Calculated properties

According to PBE, the (11-20) face of SnSi4C3Ge2 (R3m, No. 160) (3.5 Å thick) has an average distance from each atom to its closest neighbor of 1.984 Å, a film thickness measured between the outermost atomic centers of 2.955 Å and a shortest interatomic distance d_min of 1.766 Å.
According to optB86b-vdW, the (010) face of RuMnO4 (Cmmm, No. 65) (6.4 Å thick) (remark: doubtful) has a work function φ of 6.6 eV.
At the PBE level, the (010) face of pyrite PdSe2 (6.3 Å thick) (remark: doubtful: it includes the strain energy of another functional's geometry) shows an E_surf of 0.1 J/m2.
According to PBE, the (110) surface of AuIn2 (Fm-3m) (4.7 Å film) has a work function φ of 4.1 eV.
At the LDA level, the point defect H_i (q = 0) in Si3C (P3m1, No. 156) (in the silicon-rich limit, using a cell of 36 atoms) (remark: doubtful: it includes the strain energy of another functional's geometry) shows a defect formation energy of 0.1 eV.
At the WC level, the (100) face of Ti2GeSi3 (C2, No. 5) (8.4 Å thick) shows a mean density of states in a window of roughly ±0.2 eV centred on EF of 0.485 states/eV per atom.
At the PBE level, the point defect V_Ag (q = 0) in LaAgHf2O6 (Pmn2_1, No. 31) (cell size N_atoms = 40) shows an avg. 1NN radial relaxation around the defect (+ outward, − inward) of 0.076 Å and a greatest distance moved by any host atom of 0.127 Å.
At the PBE level, the point defect F_i (q = 0) in In2AlSb3 (P3m1, No. 156) (vs. pure elements, 24 atoms/cell) (remark: doubtful: it includes the strain energy of another functional's geometry) shows a defect formation energy of -3.1 eV.
At the PBEsol level, the (0001) surface of α-Ga2O3 (R-3c) (4.5 Å film) shows an ionization potential of 6.2 eV.
At the PBE level, the (11-20) face of KTlBr2 (P-3m1, No. 164) (6.8 Å thick) (remark: doubtful: it includes the strain energy of another functional's geometry) shows an E_surf of 0.2 J/m2.
At the rev-vdW-DF2 level, a neutral S vacancy (site 2 of 5) in Hf3S5Se (P3m1) (36-atom cell) (remark: doubtful: the moment doesn't fit the electron count, so bands are partly filled on this k-mesh) shows a total magnetic moment per cell of 1.207 Bohr magnetons and a max. atomic spin moment ms of 0.149 Bohr magnetons.
At the LDA level, a sheet of CrCl3 (P3_212, No. 153) (number of layers: 2) shows a magnetic moment per atom of 0.8 μ_B/atom.